rev-vdW-DF2//r²SCAN+rVV10 run on amorphous Si₃N₄ surface with 4.3 NH₂ nm⁻² and 4.3 NH nm⁻², reaction [C5H7O2]* + HfI4 → I* + [C5H7O2]HfI3 at a full inhibitor layer of acetylacetone (enol) (bound by Hacac + NH2* → C5H7O2* + NH3; 3.4 per nm²), less one molecule per cell,, simulation cell cross-section 1.16 nm² (remark: not checked against measurements; its edge-sharing tetrahedra may be unusually reactive; one patch of a glass that a learned potential made; the slab has a lower form) finished: apparent barrier (transition state vs. separated reactants) = 0.63 eV, transition-state energy relative to the adsorbed state = 2.07 eV, adsorbed-product state energy with respect to the isolated reactants = -1.21 eV, ΔE, separated reactants → separated products = -0.46 eV
optB88-vdW//r²SCAN+rVV10 run on clean W(110) surface, reaction Hf(MeCp)2Me2 → C14H19Hf* + H* (by C-H scission; Hf(MeCp)2Me2 = dimethylbis(methylcyclopentadienyl)hafnium) at a full inhibitor layer of aniline (bound by aniline → C6H6N* + ½ H2; 2.0 per nm²), less one molecule per cell,, simulation cell cross-section 1.48 nm² (remark: not checked against measurements; an unconfirmed saddle) finished: apparent barrier (transition state vs. separated reactants) = -0.43 eV, transition-state energy relative to the adsorbed state = 0.27 eV, ΔETS = ETS(with inhibitor) − ETS(without inhibitor), best site on each surface = 1.23 eV
ωB97M-V//r²SCAN+rVV10 run on amorphous Al₂O₃ with 7.2 OH per 100 Å² of surface, reaction O-H* + AlMe2(OiPr) → O-AlMe(OiPr)* + CH4 (AlMe2(OiPr) = isopropoxodimethylaluminium) at a full inhibitor layer of (dimethylamino)trimethylsilane (bound by SiMe3(NMe2) + H* → SiC3H9* + C2H7N; 2.7 per nm²), less one molecule per cell,, simulation cell cross-section 1.11 nm² (remark: not checked against measurements; one patch of a glass that a learned potential made; the slab has a lower form) finished: apparent barrier (transition state vs. separated reactants) = -1.63 eV, transition-state energy relative to the adsorbed state = 0.80 eV, ΔETS = ETS(with inhibitor) − ETS(without inhibitor), best site on each surface = 0.10 eV, adsorbed-product state energy with respect to the isolated reactants = -2.81 eV, ΔE, separated reactants → separated products = -3.69 eV
r²SCAN+rVV10 run on amorphous SiO2 with 4.1 OH per nm², reaction O-H* + HfCl4 → O-HfCl3* + HCl at a full inhibitor layer of (dimethylamino)trimethylsilane (bound by SiMe3(NMe2) + H* → SiC3H9* + C2H7N; 2.8 per nm²), 1.45 nm² cell (remark: not checked against measurements; one patch of a glass that a learned potential made; the slab has a lower form) finished: apparent barrier (transition state vs. separated reactants) = 0.74 eV, transition-state energy relative to the adsorbed state = 1.27 eV, ΔETS = ETS(with inhibitor) − ETS(without inhibitor), best site on each surface = 1.47 eV, adsorbed-product state energy with respect to the isolated reactants = 0.09 eV, ΔE, separated reactants → separated products = 0.37 eV
r²SCAN+rVV10 run on clean TiN(100), reaction Ru(PhEt)(Et-chd) → Ru(PhEt)* + Et-chd* (Ru(PhEt)(Et-chd) = (1-ethyl-1,4-cyclohexadiene)(ethylbenzene)ruthenium) at a full inhibitor layer of bis(dimethylamino)dimethylsilane (bound by SiMe2(NMe2)2 → SiC4H12N* + C2H6N*; 1.1 per nm²), less one molecule per cell,, simulation cell cross-section 1.78 nm² (remark: not checked against measurements; from a constrained structure, not a true saddle; its electronic state is in doubt) finished: apparent barrier (transition state vs. separated reactants) = -0.46 eV, transition-state energy relative to the adsorbed state = 0.78 eV, ΔETS = ETS(with inhibitor) − ETS(without inhibitor), best site on each surface = -0.56 eV
rev-vdW-DF2//r²SCAN+rVV10 run on amorphous HfO2 with 6.7 OH per nm², reaction O-H* + Hf(MeCp)2Me2 → O-Hf(MeCp)2Me* + CH4 (Hf(MeCp)2Me2 = dimethylbis(methylcyclopentadienyl)hafnium) at a full inhibitor layer of (dimethylamino)trimethylsilane (bound by SiMe3(NMe2) + H* → SiC3H9* + C2H7N; 2.5 per nm²), less one molecule per cell,, 1.19 nm² cell (remark: not checked against measurements; one patch of a glass that a learned potential made) finished: apparent barrier (transition state vs. separated reactants) = 0.60 eV, transition-state energy relative to the adsorbed state = 1.49 eV, ΔETS = ETS(with inhibitor) − ETS(without inhibitor), best site on each surface = 0.88 eV
rev-vdW-DF2//r²SCAN+rVV10 run on clean Ru(0001) surface, reaction HfCp(NMe2)3 → C11H22HfN3* + H* (by C-H scission; HfCp(NMe2)3 = (cyclopentadienyl)tris(dimethylamido)hafnium) at a full inhibitor layer of 2,2,6,6-tetramethyl-3,5-heptanedione (enol) (bound by Hthd → C11H19O2* + ½ H2; 1.9 per nm²), simulation cell cross-section 1.57 nm² (remark: not checked against measurements) finished: apparent barrier (transition state vs. separated reactants) = 1.71 eV, transition-state energy relative to the adsorbed state = 2.31 eV, ΔETS = ETS(with inhibitor) − ETS(without inhibitor), best site on each surface = 4.04 eV
optB88-vdW//r²SCAN+rVV10 run on clean Cu(111) surface, reaction Hf(NMe2)4 → C8H23HfN4* + H* (by C-H scission; Hf(NMe2)4 = tetrakis(dimethylamido)hafnium) at a full inhibitor layer of acetylacetone (enol) (bound by Hacac → C5H7O2* + ½ H2; 2.7 per nm²), less one molecule per cell,, simulation cell cross-section 1.48 nm² (remark: not checked against measurements; the inhibitors move aside, over an unknown barrier) finished: apparent barrier (transition state vs. separated reactants) = -0.21 eV, transition-state energy relative to the adsorbed state = 1.00 eV